Simulation summary

Compound & Space group & Case & Functional & Result \\
\hline
chalcopyrite CdSiAs$_{2}$ & - & light: sun, lifetime: 1, gap: HSE06, bands: semilocal & a photovoltaic cell's simulation (drift-diffusion, with HSE06's gap and AMSET on r2SCAN's bands) & cell efficiency in sunlight 18.3 %; open-circuit voltage in sunlight 0.77 V; short-circuit current per watt in sunlight 307 mA/W; fill factor in sunlight 78 % \\
RhSbAs & P2$_{1}$/c & - & a photovoltaic cell's simulation (drift-diffusion, with HSE06's gap and AMSET on r2SCAN's bands) & cell efficiency in sunlight 0.281 %; fill factor in sunlight 28 %; short-circuit current per watt in sunlight 466 mA/W; open-circuit voltage in sunlight 0.02 V \\
kesterite Ag$_{2}$ZnSnTe$_{4}$ & - & light: sun, lifetime: 1, gap: HSE06, bands: hse06 & a photovoltaic cell's simulation (drift-diffusion, with HSE06's gap and carriers and r2SCAN's spectrum) & cell efficiency in sunlight 5.71 %; open-circuit voltage in sunlight 0.25 V; short-circuit current per watt in sunlight 401 mA/W; fill factor in sunlight 57 % \\
GeAs2S6 & R3 & - & a photovoltaic cell's simulation (drift-diffusion, with HSE06's gap and AMSET on r2SCAN's bands) & cell efficiency in sunlight 9.9 %; fill factor in sunlight 76 %; short-circuit current per watt in sunlight 186 mA/W; open-circuit voltage in sunlight 0.70 V \\